Calculated properties

At the DFT-HSE06 level, a Si vacancy near the interface of SiO2 on Si0.75Ge0.25(110) strained to Si (4.5 Å into the Si0.75Ge0.25 from interface 2, at a site bonded to 1 Ge + 3 Si) (remark: one site in one model; a nearby site is lower; a lower state of another sort isn't counted; this method missed its lab check) shows an energy of the -1/-2 transition level relative to the valence-band edge of Si₀.₇₅Ge₀.₂₅ of 0.78 eV, a trap level (-1/-2) below E_C of Si₀.₇₅Ge₀.₂₅ of 0.11 eV, a defect level (-1/-2) above E_V of a-SiO₂ of 4.64 eV and a (-1/-2) charge transition level below the CBM of amorphous SiO₂ of 2.83 eV.
At the DFT-HSE06 level, a Si vacancy with added 2 H near the interface of HfO2/SiO2 on Si0.75Ge0.25(001) strained to Si (3.1 Å into the Si0.75Ge0.25 from interface 1, the upper (001) face of Si0.75Ge0.25 against SiO2) (remark: one site in one model; one charge is only metastable; this method missed its lab check) shows an energy of the -1/-2 transition level relative to the valence-band edge of Si₀.₇₅Ge₀.₂₅ of 1.17 eV.
According to DFT-HSE06, a Ge vacancy near the interface of pseudomorphic Si0.75Ge0.25 on Si(001) (0.7 Å into the Si0.75Ge0.25 from interface 1, at a site bonded to 4 Si) (remark: one site in one model; the defect moves or rebonds away from this site; a nearby site is lower; a lower state of another sort isn't counted; this method missed its lab check) has an energy of the 0/-1 transition level relative to the valence-band edge of Si₀.₇₅Ge₀.₂₅ of 0.16 eV, a trap level (0/-1) below E_C of Si₀.₇₅Ge₀.₂₅ of 0.75 eV, a thermodynamic transition level ε(0/-1) relative to the Si valence band maximum of 0.42 eV and a (0/-1) charge transition level below the CBM of Si of 0.71 eV.